Calculated properties

Task: estimate the DFT-HSE06 result for MnAu5 (P-62m) (at 3 GPa).
Answer: softest optical mode frequency at q = 0 (negative if unstable) 57.91 cm⁻¹

Task: estimate the r2SCAN+D3(BJ)-ATM result for ordered Zn0.5Cd0.5P2 (Pc).
Answer: average electron effective mass 0.54 m0

Task: estimate the DFT-r2SCAN result for TaNb2Mn3Co3Ga3 (Imm2).
Answer: K0 226 GPa

Task: estimate the v2-sregTM result for Ca4CdCuO6 (C2/m).
Answer: total magnetic moment per atom 0.08 Bohr magnetons per atom

Task: estimate the DFT (LDA) result for RbMgH2F (P4/mmm).
Answer: elastic-constant Debye temperature TD 484.6 K

Q: What does HSEsol give for Y2Ag2Te (P-6m2)?
A: The average volume per atom is 25.8 Å^3/atom.

Q: What does DFT-PBEsol give for LaRh2PtB (P4/mmm) (on the lattice of YRh2PtB)?
A: The softest optical mode frequency at q = 0 (negative if unstable) is 71.20 cm⁻¹.

Q: What does DFT-HSE06 give for IrRu7 (Fm-3m)?
A: The computed bandgap is 0.00 eV.

Task: estimate the GAM result for Tl2HfBr6 (C2/m).
Answer: computed bandgap 2.99 eV

Q: What does DFT (LDA) give for 4H-tin(IV) sulfide?
A: The average volume per atom is 21.9 Å^3/atom.

Q: What does DFT-PBEsol give for Rb3ClBr2 (P-3m1)?
A: The average volume per atom is 38.3 Å^3/atom.

Task: estimate the MACE-MPA-0 (machine-learned potential) result for Sb4AlNAs4 (I-4) (on the lattice of Sb4GaNAs4) (remark: doubtful: it relaxed to a cell whose proportions differ from the given one's by over 8%).
Answer: softest optical mode frequency at q = 0 (negative if unstable) 20.05 cm⁻¹